We ran MACE-MPA-0 (machine-learned potential) on SnGe3 (space group P63mc) and found that its volume is 26.3 Å³/atom.

We ran PET-OMat-S (machine-learned potential) on Zn5STe4 (space group R3m) ((0001)-plane biaxial strain: +1.2%) and found that its volume is 28.1 Å³/atom.

When Pb3HfZr2O9 (space group Cmmm) is calculated with DFT-PBE (remark: doubtful), the mean electron effective mass is 0.27 m_e.

When LuIn3O6 (space group R3) is calculated with DFT-PBE (remark: doubtful), the hole mass (harmonic mean over directions) is 2.277 m_e.

When HfSi6C4Ge3 (space group R3m) is calculated with DFT-PBE, the formation energy is 0.09 eV/atom.

When TiPtS4 (space group P2/m) (at 4.5 gigapascals) is calculated with PBE+D3(BJ), the longest distance from Ti to its first shell of neighbours is 2.417 Å and the change in volume is -7.923 %.

We ran PBE0@PBE on a sheet of HgCl2 (on the lattice of CdCl2) and found that its ionization energy is 8.82 eV.

We ran SCAN on PtPb4 (space group P4/nbm) (-2.25% biaxial strain in (100), no Poisson relaxation) and found that its density of states within about 0.2 eV of the Fermi level is 0.428 states/eV per atom.